Simulation summary

formula  method  RA product [fΩ m²]
(112̄3) grain boundary in ruthenium with sulfur occupying interstice 2 and replacing the host atom at the compressed site  LDA (SIESTA, unrelaxed, minimal basis)  0.6325
O-decorated Σ3(111) GB in Cu (interstitial position 1)  r2SCAN (CP2K, on a learned potential's structure)  0.7865
Mo Σ11(332) GB + Mo vacancy (largest-volume site)  LDA (CP2K, on a learned potential's structure)  0.9008
a (10-15) grain boundary in Ru with its tight atom taken out  LDA (CP2K, on a learned potential's structure)  0.716
Si-decorated Σ3(112) GB in Cu (interstitial position 1)  r2SCAN (CP2K, on a learned potential's structure)  0.3425
Σ13(320) GB in Cu with S_i at site 1 and S_Cu at the tight site (×2 cell)  r2SCAN (our DFT code, on a learned potential's structure)  0.7703
Cu Σ5(210) grain boundary co-doped with one O atom in each of voids 1 and 2 and one S atom in place of Cu at the compressed site  r2SCAN (CP2K, on a learned potential's structure)  18.94
a Σ5(310) grain boundary in W with B in hole 1  LDA (CP2K, on a learned potential's structure)  2.022
Σ5(310) CSL boundary in Mo decorated with C at interstice no. 1  LDA (CP2K, unrelaxed, minimal basis)  0.6867
Cu Σ5(210) grain boundary  LDA (CP2K, unrelaxed, minimal basis)  0.1474
Σ19(331) grain boundary in rhodium with interstitial hydrogen at site 2 and chlorine replacing the host atom at the spacious site  LDA (SIESTA, on a learned potential's structure, single-ζ)  0.5643
Mo Σ5(310) GB with C_i (site 1) + S_Mo (tight site)  r2SCAN (CP2K, on a learned potential's structure)  1.781
Mo Σ17(334) GB with interstitial S at site 3  LDA (SIESTA, on a learned potential's structure, single-ζ)  0.7851
S-doped W Σ3(112) GB (substitution at the open site)  LDA (SIESTA, on a learned potential's structure, single-ζ)  1.956
Cl-doped Ir Σ13(134) boundary (dopant on the loose substitutional site)  r2SCAN (our DFT code, on a learned potential's structure)  0.8026
Ru (101̄1) GB + C interstitial (site #2)  LDA (SIESTA, on a learned potential's structure, single-ζ)  0.6458
Σ11(113) iridium boundary with its compressed lattice site occupied by Si solute  r2SCAN (our DFT code, on a learned potential's structure)  1.083
Σ13(510) GB in W with B_i (site 1) + Si_W (roomy site)  LDA (CP2K, on a learned potential's structure)  1.191
Σ5(310) CSL boundary in Cu decorated with C at interstice no. 1  r2SCAN (our DFT code, on a learned potential's structure)  0.6202
W Σ7(123) GB co-doped with O (interstitial site 1) and Si (loose substitutional site)  LDA (SIESTA, on a learned potential's structure, single-ζ)  1.504
Ir Σ19(331) grain boundary  LDA (CP2K, unrelaxed, minimal basis)  0.4504
Ir Σ11(113) GB with P substituted at its most open site  r2SCAN (our DFT code, on a learned potential's structure, cutoff ev: 500, lead ang: 30, mesh ang: 36, transmission mesh ang: 180)  1.266
Ru(213̄0) GB with O_i at site 1 and O_Ru at both the large-volume and small-volume sites  LDA (CP2K, unrelaxed, minimal basis)  0.6984
Σ5(310) Cu grain boundary with C at interstitial site 1 and S at the loose substitutional site  LDA (SIESTA, on a learned potential's structure, single-ζ)  1.155
a (20-21) grain boundary in Ru with C in hole 1 and S for its roomy atom  LDA (SIESTA, unrelaxed, minimal basis)  0.5165
a Σ11(113) grain boundary in Cu with B in hole 1 and H in hole 2  LDA (CP2K, unrelaxed, minimal basis)  0.9755